Simulation summary

TiCl4/TiC(100), clean surface, adsorbed as the whole molecule, 0.82 per square nanometre | r2SCAN+rVV10 | shortest Cl_ads–Ti_surf bond distance: 2.56 Å | shortest Ti_ads–C_surf bond distance: 1.94 Å | largest change in d(Ti–Cl) from the free to the adsorbed molecule: 0.165 Å
GeCl4/C54-TiSi2(001) adsorption system with a bare substrate, coverage 0.64 per nm², reacted: split into Ge (on Si) and 4 × Cl (on Ti), 4 Ge-Cl bonds opened | optB88-vdW (remark: the thin slab distorts; the surface is metastable, as it has a lower form) | shortest Cl_ads–Ti_surf bond distance: 2.26 Å
MoCl5 on TiN(111) with the next N layer replaced by a full layer of O, adsorbed as the whole molecule, 1.08 per square nanometre | rev-vdW-DF2 (remark: an idealized termination; a bond of the surface opens) | shortest Cl_ads–Ti_surf bond distance: 2.37 Å
SiHCl2* on Si-terminated TiSi(210) (cell axes b < c < a) | rev-vdW-DF2 | smallest bond length between Cl of the adsorbate and Ti of the surface: 2.51 Å | smallest bond length between Si of the adsorbate and Ti of the surface: 2.49 Å | maximum Cl-Si bond length within the adsorbate: 2.28 Å | Si–H bond length in the adsorbate: 1.50 Å
AlMe2Cl adsorbed on fluorinated anatase TiO2(001), with 4.7 terminal F per nm², adsorbed as the whole molecule, 0.78 per square nanometre | r2SCAN+rVV10 (remark: the real surface's reconstruction is left out) | shortest Cl_ads–Ti_surf bond distance: 2.40 Å | shortest Al_ads–F_surf bond distance: 1.80 Å | largest change in d(Al–Cl) from the free to the adsorbed molecule: 0.233 Å
SiH2Cl2 adsorbate on the Si/Ti-terminated Ti5Si3(0001) facet | rev-vdW-DF2 (remark: the program warned about an electronic state; some starts fell apart, so it may be short-lived) | smallest bond length between Cl of the adsorbate and Ti of the surface: 2.47 Å | smallest bond length between Si of the adsorbate and Ti of the surface: 2.52 Å | smallest bond length between H of the adsorbate and Ti of the surface: 1.86 Å | maximum Cl-Si bond length within the adsorbate: 2.27 Å | Si–H bond length in the adsorbate: 1.64 Å